| Compound | Case | Theory | Remark | Result |
|---|---|---|---|---|
| *RuCl2(CO)3 → *RuCl(CO)3 + *Cl on Ru(0001) predosed with boron to 23.6 atoms nm⁻² | lateral cell area: 1.02 nm² | r²SCAN+rVV10//rev-vdW-DF2 | the same calculation in rev-vdW-DF2 missed its lab check on clean surfaces' barriers; the layer has a lower arrangement that the search missed; the saddle has no imaginary mode on a rigid slab; the search may have missed a lower arrangement of the layer; further bonds break past the saddle | TS energy vs. gas-phase reactant -2.41 eV; TS energy shift, covered minus clean surface, gas-referenced 2.95 eV |
| the reaction MoO2Br2* → MoO2Br* + Br* on Mo(110) precovered with 10.7 CO per nm² | 1.12 nm² cell | r²SCAN+rVV10//rev-vdW-DF2 | the same calculation in rev-vdW-DF2 missed its lab check on clean surfaces' barriers; the saddle has no imaginary mode on a rigid slab; any barrier to entering the layer is left out | TS energy vs. gas-phase reactant -1.45 eV |